First-principles data

| Formula | Symmetry | System | Functional | Remark | Result |
|---|---|---|---|---|---|
| monoclinic BrHPbSe | C2/m, monoclinic | S_Br defect, 1 out of 6 | SevenNet-l3i5 (machine-learned potential) | doubtful: it includes the strain energy of another functional's geometry | energy of substitution 0.96 eV |
| MgScPd4Sn2 | R-3m | neutral Mg vacancy, 32-atom cell, from the pure elements | PBEsol | - | formation energy 1.99 eV |
| orthorhombic CoFeNi4(110) surface | Pmm2, orthorhombic | 6.0 Å thick film | PBEsol | - | workfunction 5.13 eV |
| monoclinic Co2Mn3Ni5Pt2 | Pm, monoclinic | - | optPBE-vdW | - | electronic DOS in a window of about ±0.4 eV centered on the Fermi energy 1.287 states/eV per atom; DOS spin polarization near EF -8.30 %; highest spin moment of any atom 3.265 Bohr magnetons |
| tetragonal AlNNiO(101) surface | P4/nmm, tetragonal | 9.4 Å thick film | r²SCAN | - | surface energy per unit area 0.78 J m⁻² |
| CaCdPH | P63mc | (11-20) surface, 8.4 Å film | PBEsol | - | CBM depth below vacuum 2.87 eV |
| Na2CrF4 | P21/c | - | N12 | - | highest spin moment of any atom 3.643 Bohr magnetons |
| hexagonal LiCl (lithium chloride) | P63/mmc, hexagonal | (11-20) face, 10.6 Å thick film | HSE06 | - | ionisation energy 8.84 eV |
| monoclinic CuF2O3W | P21/m, monoclinic | Ni_Cu defect, 1 out of 4 | HSE06 | - | computed widest band gap in the vicinity of the Fermi level 3.763 eV; computed energy separation between the highest filled and lowest empty states 3.763 eV; total magnetization of the cell 5 Bohr magnetons; highest spin moment of any atom 1.794 Bohr magnetons |
| K3Ir2O6 | R-3 | neutral Ir vacancy (site 1 of 3), 44-atom cell | r²SCAN | - | average outward displacement of the defect's nearest neighbors 0.237 Å; largest displacement of a host atom 0.306 Å |
| monoclinic HKO(010) surface | P21/c, monoclinic | 9.8 Å thick film | r²SCAN | - | ionisation energy 4.25 eV |
| monoclinic MoNb4Re | P2/m, monoclinic | - | PBEsol | - | computed VBM–CBM gap 0.00 eV |
| Cu2Ge3O8 | C2/m | (100) surface, 9.6 Å film | r²SCAN | not the ground state | surface energy per unit area 0.65 J m⁻² |
| hexagonal ordered MoS0.5SeTe0.5 | P-6m2, hexagonal | Mo_Se⁰ defect (site 1 of 2), 36-atom cell, chemical potentials of the pure elements | r2SCAN+rVV10 | - | formation energy 4.68 eV |
| GeSiO4 | I-4 | In substituting for Si, 20% In | HSE06 | - | computed widest band gap in the vicinity of the Fermi level 5.057 eV; computed energy separation between the highest filled and lowest empty states 0.631 eV; total magnetization of the cell 1 Bohr magnetons; highest spin moment of any atom 0.185 Bohr magnetons |
| tetragonal Au3Hf2Rh(110) surface | P4mm, tetragonal | 7.4 Å thick film | r2SCAN+SOC | - | computed VBM–CBM gap 0.00 eV |
| monoclinic Au6MgZr | C2/m, monoclinic | Au_Zr⁰ defect, 32-atom cell, chemical potentials of the pure elements | HSE06 | doubtful: it includes the strain energy of another functional's geometry | formation energy 2.18 eV |
| HfNi2Si2 | I4/mmm | Au substituting for Hf, 1 in 5 | MACE-MPA-0 (machine-learned potential) | - | energy of substitution 3.58 eV |
| rhombohedral CoIrLa6 | R-3, rhombohedral | Pd_Co defect, 1 out of 4 | AM05 | doubtful: it includes the strain energy of another functional's geometry | energy of substitution -0.79 eV |
| monoclinic ordered Ga0.8Al0.2P0.6Sb0.4(010) surface | Cm, monoclinic | 6.1 Å thick film | optPBE-vdW | doubtful: it includes the strain energy of another functional's geometry | surface energy per unit area 0.73 J m⁻² |
| MgPb3Te2SSe | P1 | - | PBEsol | - | volume per atom 28.0 Å3/atom |
| trigonal BiCl6CsMn(11-20) surface | P312, trigonal | 6.8 Å thick film | PBEsol+DMFT | - | maximum PM-phase persistent d-shell moment 4.852 Bohr magnetons; max. instantaneous d moment 4.867 Bohr magnetons |
| Rb3LaCl6 | C2/m | (010) surface, 16.0 Å film | r²SCAN | - | CBM depth below vacuum 2.16 eV |
| orthorhombic Al6Nb2Rh3W | Cmmm, orthorhombic | - | HSE06 | - | computed VBM–CBM gap 0.00 eV |